First-principles data

ligand dissociation step (cyclo[C(CH2)CHCHCHCH])Ir(CHD)(ad) → cyclo[C(CH2)CHCHCHCH](ad) + Ir(CHD)(ad) on the (100) facet of Ir, chd: 1,3-cyclohexadiene; harmonic transition-state theory on RPBE//rev-vdW-DF2 (remark: an adsorbate's ring lies on the surface, and has nearly left its metal; the barrier may be far too high, as the path may not begin at the reactant's lowest pose); log10(kf/s⁻¹) at 200 °C: -1.8; log10(kf/s⁻¹) at 300 °C: 0.6; log10(kf/s⁻¹) at 400 °C: 2.3
HCOOH* → COOH* + H* on Cp-precovered Rh(111) (1.9 Cp/nm²), surface cell area 1.57 nm²; harmonic transition-state theory on rev-vdW-DF2 (remark: this method missed its lab check on clean surfaces' barriers; an adsorbed state may be short-lived); log10(kf/s⁻¹) at 200 °C: 8.7; log10(kf/s⁻¹) at 300 °C: 9.4; log10(kf/s⁻¹) at 400 °C: 9.9
elementary step HCOOH* → HCOO* + H* on C2H5-covered Ru(10-15) with 5.9 preadsorbed C2H5 per nm², surface cell area 1.35 nm²; harmonic transition-state theory on rev-vdW-DF2 (remark: this method missed its lab check on clean surfaces' barriers; the layer rearranges into a higher form than its reference, and a lower one may exist; the layer has a lower arrangement that the search missed; the search may have missed a lower arrangement of the layer); log10(kf/s⁻¹) at 200 °C: 12.2; log10(kf/s⁻¹) at 300 °C: 12.3; log10(kf/s⁻¹) at 400 °C: 12.5